Computed values

orthorhombic Ag<sub>2</sub>GeS<sub>2</sub>Te (space group Imm2) by PET-OMat-S (machine-learned potential) → bulk modulus 45 GPa
tetragonal AlIn<sub>2</sub>Sc<sub>3</sub> (space group P4/mmm) by MACE-MPA-0 (machine-learned potential) → bulk modulus 65 GPa